According to r2SCAN+rVV10, AlMe3 adsorbed on bare IrO2(110) (coverage 0.83 per nm², intact) (remark: the thin slab distorts; at best metastable, as a reacted form is lower in r2SCAN+rVV10) has an E_def,surf of 0.20 eV, a deformation energy of the adsorbate of 0.63 eV, an interaction energy (E_int) of the distorted fragments, adsorbate and surface of -3.09 eV and a dispersion component of the adsorption energy from the nonlocal correlation functional of -0.50 eV. According to r²SCAN, an O atom (bonded to 1 In and 2 Zn; 3.50 Å from the defect) at an O vacancy holding one H (charge +1; as H on metal; the missing O was bonded to 1 Ga and 3 Zn; nearest metals Ga at 1.9 Å, Zn at 2.1 Å, Zn at 2.7 Å, Zn at 3.3 Å and Zn at 3.4 Å) in low-density amorphous structure of InGaZnO₄ at 5.53 grams per cubic centimetre (remark: such values missed their lab check; a learned potential made the glass) has a ¹⁷O quadrupolar coupling constant C_Q of 3.56 MHz and an electric-field-gradient (EFG) asymmetry η of 0.46. At the rev-vdW-DF2 level, an adatom of Ti on free-standing monolayer 1T-ZrSe2 (remark: such values missed their lab check) shows a charge-state transition level (2+/+) referenced to the VBM of 0.04 eV, a charge-state transition level (2+/+) under the CBM of 0.41 eV, a (+2/+1) transition level referenced to vacuum of -5.72 eV, a charge-state transition level (+/0) referenced to the VBM of 0.23 eV, a charge-state transition level (+/0) under the CBM of 0.23 eV and a (+1/0) transition level referenced to vacuum of -5.53 eV. According to B2GP-PLYP-D3(BJ)//ωB97X-D3(BJ), the gas-phase dissociative ionization e⁻ + Hdmap → CH3CH(CH2)OH⁺ (rearranged) + NMe2 + 2 e⁻ (parent molecule: 1-dimethylamino-2-propanol) (remark: this method's mean absolute error is over its lab check's limit) has a thermodynamic threshold energy at 0 K of 9.10 eV. At the PW6B95-D3(BJ)//ωB97X-D3(BJ) level, the homogeneous gas-phase protolytic reaction between ScBr₃ and HCOOH producing Sc(HCOO)Br₂ and HBr (remark: the same calculation in ωB97M-V missed its lab check on activation energies; the saddle lies below the separated products) shows an enthalpy of activation at 298 K (singlet pathway, from separated reactants) of -58.6 kJ mol⁻¹. According to harmonic transition-state theory on optB88-vdW//rev-vdW-DF2, the decomposition of adsorbed HCO to adsorbed CH and adsorbed O on the nitrogen-terminated (101̄1) face of ε-TaN (remark: the same calculation in rev-vdW-DF2 missed its lab check on barriers) has a log10 k_fwd (s⁻¹) at 200 °C of 1.8, a log10 k_fwd (s⁻¹) at 300 °C of 3.8, a log10 k_fwd (s⁻¹) at 400 °C of 5.2 and a log10 of the site-normalized backward rate constant in s⁻¹ at unit coverages, 300 °C of -10.2. According to r2SCAN+rVV10, hexafluorobutadiene adsorbed on Si(100)-(2×1), with one H on each dimer atom (intact molecule, surface coverage 0.85 nm^-2) (remark: at best metastable, as a reacted form is lower in r2SCAN+rVV10) has a Bader charge on the adsorbate (net, positive for electron loss) of -0.04 e and a vacuum-level change caused by the adsorbate of -0.18 eV. At the rev-vdW-DF2 level, Br in place of one Si atom 5.1 Å below the Si-terminated PtSi(011) surface (axes b < a < c) shows a Br height above the topmost atoms of the clean surface of -5.02 Å, an off-site displacement of Br of 0.37 Å, a distance from the bromine atom to its nearest platinum neighbor of 2.62 Å, a distance from the bromine atom to its nearest silicon neighbor of 3.17 Å, a q_Bader(Br) of -0.17 e and a maximum host-atom displacement of 0.74 Å. According to HSE06 on r2SCAN geometries, an O atom (neighbours Zn at 2.05 Å (which has 4 O), Zn at 2.05 Å (4 O), Zn at 2.13 Å (3 O), In at 2.16 Å (5 O); 1.91 Å from the defect) at an O vacancy (charge 0; the missing O was bonded to 1 In and 3 Zn; nearest metals Zn at 1.4 Å, Zn at 1.8 Å, In at 2.0 Å, Zn at 2.5 Å and Zn at 3.1 Å) in amorphous InZnO_x (In/Zn = 1/3) (remark: such values missed their lab check; a learned potential made the glass; the structure isn't a minimum in HSE06) has a ¹⁷O quadrupolar coupling constant C_Q of 2.86 MHz and an electric-field-gradient (EFG) asymmetry η of 0.51. According to r²SCAN, the 11 non-hydroxyl O atoms (those within 4 Å of the defect) at interstitial H (charge -1; as a hydroxyl; nearest metals Zn at 2.4 Å, Zn at 2.5 Å, In at 2.5 Å, Zn at 2.5 Å and In at 2.9 Å) in amorphous In-Ga-Zn-O (In:Ga:Zn = 5:1:6) (remark: not checked against measurements; a learned potential made the glass; metals trap two of the electrons, and in HSE06 such forms are almost never as stable as charge +1; includes a lasting rearrangement of the glass; without the cell's charged background, about 0.2 eV higher per unit of positive charge) has an average defect-induced change in the initial-state O 1s binding energy of the same atoms of -0.15 eV. At the transition-state theory on optB88-vdW//r2SCAN+rVV10 level, the reaction [C6H5N]H* + MoCl5 → [C6H5N]MoCl4* + HCl at a full inhibitor layer of aniline (bound by aniline → C6H6N* + H*; 1.7 per nm²), less one molecule per cell, on bare a-HfO₂ (supercell area 1.19 nm², p_gas = 10 Pa) (remark: not checked against measurements; an upper limit; one patch of a glass that a learned potential made; the reference layer relaxed to a lower form; with estimated vibrations) shows a log10 of the reactive sticking probability at 400 °C of 0.0. At the rev-vdW-DF2//r2SCAN+rVV10 level, the reaction Hf(NMe2)4 → C8H23HfN4* + H* (by C-H scission; Hf(NMe2)4 = tetrakis(dimethylamido)hafnium) at a full inhibitor layer of aniline (bound by aniline → C6H6N* + ½ H2; 1.9 per nm²) on bare Ru(0001) (1.57 nm² cell) (remark: not checked against measurements) shows a ΔE‡ relative to the separated reactants of -0.48 eV, an activation barrier from the adsorbed state of 0.41 eV, a shift of the transition-state energy by the inhibitor, inhibited less uninhibited surface, each at its best site of 2.36 eV and an E(adsorbed products) − E(separated reactants) of -0.88 eV. At the r2SCAN+rVV10 level, EtOH adsorbed on bare β-Si3N4(0001) (coverage 0.67 per nm², reacted: split into C2H5O (on Si) and H (on N), 1 O-H bond opened) (remark: not checked against measurements; the surface is metastable, as it has a lower form; other products may be lower) shows an E_ads for reactive adsorption from the gas phase (negative if exothermic) of -4.03 eV. According to a collision-limit estimate on CCSD(T)//PBE0-D3(BJ) with Lindemann falloff, the gas-phase reaction Ta(CH3O)5 → TaO(CH3O)4 + CH3 (remark: not checked against measurements) has a log10 of the upper limit to the rate constant in s⁻¹ at 300 °C in 100 Pa of N₂ of -14.8. At the BEEF-vdW on rev-vdW-DF2 geometries level, an ordered monolayer of the thiol C8H18S (R-SH → RS* + ½ H2, R = octyl) on bare Cu(100) surface (4.51 molecules per square nanometre, with 2 in the computational cell) (remark: not checked against measurements; without the metal adatoms that real thiolates bind) shows a reaction energy per molecule relative to the uncoated surface and gas-phase molecules (negative = favorable) of -1.52 eV. At the HSE06 on r2SCAN+rVV10 geometries level, the (101) head-to-tail 90° domain wall in ferroelectric orthorhombic Hf₀.₇₅Zr₀.₂₅O₂ (Pca21) (a twin that exchanges a and c, by the operation (c,-b,a), cations ordered with one Zr in each 12-atom cell) (remark: not checked against measurements) shows a calculated band gap (of a single domain, on the supercell's k-mesh) of 5.78 eV, a calculated band gap (with the walls, on the supercell's k-mesh) of 5.45 eV, a valence-band edge shift with respect to the single domain of 0.30 eV, a CBM shift with respect to the single domain of -0.03 eV and a size of the potential step across the wall of 0.25 eV. According to r2SCAN+rVV10, the reaction O-[C3H9Si]* + Ti(NMe2)4 → O-Ti(NMe2)3* + [C3H9Si]NMe2 (Ti(NMe2)4 = tetrakis(dimethylamido)titanium) at a full inhibitor layer of (dimethylamino)trimethylsilane (bound by SiMe3(NMe2) + H* → SiC3H9* + C2H7N; 3.4 per nm²) on a-TiO₂ with a surface OH coverage of 4.1 per nm² (A = 1.46 nm² per cell) (remark: an unconfirmed saddle; one patch of a glass that a learned potential made) has a Bader partial charge on the reacting O atom in the transition-state structure of -1.32 e, a Bader partial charge on the reacting Si atom in the transition-state structure of 3.01 e, a Bader partial charge on the reacting Ti atom in the transition-state structure of 2.06 e and a Bader partial charge on the reacting N atom in the transition-state structure of -1.32 e. According to HSE06 ΔSCF, a Si atom (bonded to 2 O at 1.64 to 1.66 Å and 2 Si at 2.42 to 2.45 Å; 0.7 Å from the defect's centre; at the interface) at a Si vacancy (charge -2; 0.6 Å into the Si from the interface) in a stack of Si4O5N2 on Si(001) (remark: atoms' shifts narrowly missed their lab check; one small model of the interface; atoms move off their sites; the frozen core made Si's shifts 12% too large in test molecules) has a Si 2p core-level shift relative to the same atom in the defect-free structure of 1.06 eV. According to rev-vdW-DF2, WF₆ adsorbed on the clean TiN(100) surface (intact molecule, surface coverage 0.86 nm^-2) has a d_min(W_ads-N_surf) of 2.05 Å. At the optB88-vdW//PBE0-D3(BJ) level, the gas-phase reaction SiH3OCH(CH3)2 → SiH3OCHCH3 + CH3 (remark: not checked against measurements) shows a heat of reaction, ΔH, at 298 K of 343.6 kJ mol⁻¹. At the RPBE-D3//r2SCAN+rVV10 level, InMe2Cl adsorbed on hydroxylated α-Al2O3(0001), with 15.3 bridging OH per nm² (coverage 0.73 per nm², intact) (remark: not checked against measurements; counts from the monomer, though the vapour can be largely dimers) shows an energy of adsorption, negative when adsorption is favorable of -1.43 eV. According to rev-vdW-DF2, AlH(CH₃)₂(ads) → AlH(CH₃)(ads) + CH₃(ads) on mixed-terminated (Al/Ni) NiAl(110) has an Al–C distance in the transition state, breaking bond of 2.99 Å, a magnitude of the imaginary frequency at the transition state in the rigid-slab approximation of 76 cm-1, a net adsorbate charge at the transition state from Bader analysis of -0.01 e and a ZPE(TS) − ZPE(reactant state) of -0.01 eV. At the r2SCAN+rVV10 level, the reaction GeH4(g) + Cl* → H* + GeH3Cl(g) (exchange with a surface group; the two bonds swap partners) at a surface Si atom on Cl-passivated Si₀.₇₅Ge₀.₂₅(001)-(2×1) strained to the Si lattice constant (−1.0%) (A = 2.36 nm² per surface cell) (remark: one random arrangement of the alloy) shows a R(H-Si) in the transition-state geometry, new bond of 1.58 Å, a R(Ge-Cl) in the transition-state geometry, new bond of 2.61 Å, a transition-state interatomic distance of the H–Ge bond broken in the reaction of 1.86 Å, a transition-state interatomic distance of the Si–Cl bond broken in the reaction of 2.44 Å and a minimum possible magnitude of the imaginary frequency at the saddle point of 289 cm-1. At the CCSD(T)//ωB97X-D3(BJ) level, the gas-phase dissociative ionization e⁻ + AlCl2(PH3) → AlCl2 + PH3⁺ + 2 e⁻ (remark: not checked against measurements) shows a thermodynamic threshold energy at 0 K of 10.33 eV. According to LAK + Landauer transport, Si at the Σ5 (001) twist grain boundary in bcc Mo (substituting for Mo, 2.01 solute atoms per nm²) (remark: the same calculation in r2SCAN missed its lab check on pure metals' clean boundaries; may not be converged) has an excess specific resistance relative to the clean boundary of -0.030 fΩ m², a RA product of 1.16 fΩ m², an average electron reflection coefficient of 58.2 % and an area-normalised Landauer conductance, G/A of 0.5001 ×10¹⁵ S/m². At the PBEsol on r2SCAN+rVV10 geometries level, anatase TiO₂:In,P (1 In and 1 P at Ti sites, 8-formula-unit cell) (most stable of the configurations considered, cell and ions relaxed without stress, Cm (No. 8), a ≤ b along the ideal anatase axes) (remark: not checked against measurements) shows an average phosphorus Born charge along a of 3.85 e, an average Born effective charge of P along the b axis of 5.30 e, a mean phosphorus Born dynamical charge along c of 4.65 e, an average oxygen Born charge along a of -3.01 e, an average Born effective charge of O along the b axis of -2.75 e and a mean oxygen Born dynamical charge along c of -2.35 e. According to LAK on r2SCAN geometries, the O atom (of those within 4 Å) whose 1s level changes most at an O vacancy holding one H (charge -1; with two electrons trapped on metals) in Ga₂O₃ in the amorphous state (remark: such values missed their lab check; a learned potential made the glass; some sites include a lasting rearrangement of the glass; most sites are probably less stable than at charge +1) has a 12-site mean of the magnitude of C_Q = eQV_zz/h for O-17 of 4.82 MHz, a minimum absolute nuclear quadrupole coupling constant C_Q of oxygen-17 among 12 sites of 2.80 MHz, a max abs(C_Q) of ¹⁷O over 12 sites of 7.04 MHz and a 1σ dispersion in the magnitude of C_Q (e²qQ/h) for ¹⁷O over 12 sites of 1.10 MHz. According to optB86b-vdW, a parallel bilayer of boron phosphide on WS2 midway between AbA Bc and AbA Ca stacking (stacking listed bottom to top, anions in uppercase, layers strained to a common in-plane lattice constant) (remark: not checked against measurements) has a dipole potential step (upper vacuum relative to lower vacuum) of 156.0 mV. At the ωB97M(2)//PBE0-D3(BJ) level, the gas-phase reaction Si(NHMe)(OMe)3 → Si(OMe)3 + NHMe (remark: not checked against measurements) shows a bond dissociation enthalpy (BDE) at 298 K of 457.8 kJ mol⁻¹. At the HSE06-D3(BJ)//r2SCAN+rVV10 level, HfCl4 adsorbed on a full inhibitor layer of (3-aminopropyl)triethoxysilane (bound by APTES + H* → SiC7H18NO2* + C2H6O; 1.4 per nm²) on amorphous SiO2 with 4.1 OH per nm² (1.45 nm² cell) (remark: not checked against measurements; one patch of a glass that a learned potential made; the slab has a lower form) shows an adsorption energy of the intact molecule, negative when bound of -0.88 eV. According to PBEsol + Kubo-Greenwood, silicon atoms randomly occupying iridium lattice sites in Ir (space group Fm3̄m) (5.8 defects per 100 lattice sites, static lattice, directionally averaged) (remark: not checked against measurements) has a ρ_res of 25.4 uOhm cm and a residual electrical resistivity normalized by defect concentration of 4.4 μΩ cm per % of sites. According to r2SCAN+rVV10, SrZrO₃ (perovskite, 8 f.u. cell, 4 Ca in place of Sr) (one stress-free SQS supercell, Pm symmetry, apc ≤ bpc ≤ cpc) (remark: not checked against measurements; the perovskite cell's tilts and polarity may come from its cation order; includes local shifts around the defects) has an average polar shift of Zr in the a direction of 0.000 Å, a mean Zr polar displacement along the b axis of 0.007 Å and a c component of the average Zr polar displacement of 0.008 Å.